DFT results

Calculations on monoclinic TiWO₅ in C2, no. 5 (fixed HfWO₅ cell) with DFT-HSE06 yield a theoretical minimum direct band gap of 3.070 eV.

Calculations on 8H-zinc monosulfide (-1.5% [0001] uniaxial strain) with PBE+U yield a theoretical minimum direct band gap of 2.344 eV. Experiment gives unstrained ZnS (8H, P63mc) a band gap of 3.83 eV.

With DFT-HSE06, we obtain for Mo2W2Se7Te in P3m1 a theoretical minimum direct band gap of 1.299 eV.

Calculations on rock salt sodium fluoride in Fm3̄m, no. 225 (+2% biaxial strain in (111), no Poisson relaxation) with GW (G₀W₀@PBE) yield a theoretical minimum direct band gap of 10.16 eV. Experiment gives unstrained NaF (NaCl structure, Fm-3m) a band gap of 11.6 eV.

Calculations on rhombohedral yttrium monoaluminate in R3m, no. 160 with DFT-HSE06 yield a theoretical minimum direct band gap of 5.712 eV.

With GLLB-SC, we obtain for ScGaAl2N4 in P-42m (at 5 GPa) a theoretical minimum direct band gap of 5.526 eV.

Calculations on trigonal ZrSiC₂ in P3m1, no. 156 with rSCAN yield a theoretical minimum direct band gap of 1.450 eV.

Calculations on monoclinic HfSi₂N₄ in P2₁/m, no. 11 (fixed GeSi₂N₄ cell) with HSE06@PBE yield a theoretical minimum direct band gap of 3.700 eV.

Calculations on trigonal ordered In₀.₂₅Ga₀.₇₅Se₀.₂₅S₀.₇₅ in P3m1, no. 156 ((0001) plane strained biaxially by +1.6%) with optB88-vdW yield a theoretical minimum direct band gap of 0.480 eV.

Calculations on B1 lead monotelluride with mBJ yield a theoretical minimum direct band gap of 1.224 eV. Measurements on PbTe (Fm-3m) find a smallest direct gap of 0.32 eV (rocksalt, 300 K).

Calculations on tetragonal TlAg₂AsO₄ in I4̄2m, no. 121 with DFT-r2SCAN yield a theoretical minimum direct band gap of 2.064 eV.

With GW (G₀W₀@PBE), we obtain for Tl2Ga2SeTe3 in Fmm2 a theoretical minimum direct band gap of 0.796 eV.

Calculations on trigonal ordered GaSe₀.₂₅S₀.₇₅ in P3m1, no. 156 ((0001) plane strained biaxially by -0.8%) with GW (G₀W₀@PBE) yield a theoretical minimum direct band gap of 2.653 eV.

Calculations on monoclinic ordered In₀.₇₅Al₀.₂₅N in Pm, no. 6 (-0.75% [010] uniaxial strain) with HSE06@PBE yield a theoretical minimum direct band gap of 1.219 eV.

Calculations on galena (lead monosulfide) in Fm3̄m, no. 225 (initial space group R3m) with GW (G₀W₀@PBE) yield a theoretical minimum direct band gap of 0.621 eV. Measurements on it find a smallest direct gap of 0.41 eV (rocksalt, 300 K, direct).

Calculations on CsSrCl3 in Cmcm (+1.5% biaxial strain in the (100) plane) with PBEsol+D3(BJ) (remark: doubtful: it relaxed to a cell whose proportions differ from the given one's by over 8%) yield a theoretical minimum direct band gap of 5.486 eV.